- Zn2TiGe2O8 (Cmc21): r2SCAN calculated band gap 3.01 eV
- GaCuLa2O6 (#148): HSE06 calculated band gap 2.07 eV
- In2Zr3C2 (#164): r2SCAN calculated band gap 0.00 eV
- AgVF6 (Ia-3): HSE06 calculated band gap 2.44 eV
- SrMg2Cl6 (P-31m): r2SCAN calculated band gap 6.24 eV
- Cs3TiS3 (Cmce): HSE06 calculated band gap 1.70 eV
- KTe4 (#14): r2SCAN+rVV10 calculated band gap 1.02 eV
- InTaF6 (R-3): HSE06 calculated band gap 4.86 eV
- Cu4Te2BrCl (#121): r2SCAN calculated band gap 0.00 eV
- MgZnAl2GeTe3 (Pmc21): HSE06 calculated band gap 1.97 eV
- Na2Ca3B2N6C (#134): r2SCAN0 calculated band gap 4.19 eV
- Bi2Ge3O9 (#176): HSE06 calculated band gap 4.48 eV
- Cu2Zr2GeSi (#11): r2SCAN calculated band gap 0.00 eV
- SrAl2C2 (P-3m1): HSE06 calculated band gap 1.12 eV
- WZr8Hf7O32 (#121): HSE06 calculated band gap 2.82 eV
- ScCu2YTeSe3 (#156): HSE06 calculated band gap 1.39 eV